| Crystal | Symmetry | Functional | Atomic volume [Å3/atom] |
|---|---|---|---|
| YZnGa3 | I4mm, No. 107 | HSE06 | 18.8 |
| Cd3HgSe2Te2 | P3m1, No. 156 | HSE06 | 32.2 |
| CaAl2Se4 | I-42m | r2SCAN | 28.6 |
| Hf2PS2 | R-3m, No. 166 | optB88-vdW | 20.6 |